PBE run on HfMo2Cr in P2/m (remark: doubtful: it includes the strain energy of another functional's geometry) finished: formation energy per atom = 0.15 eV per atom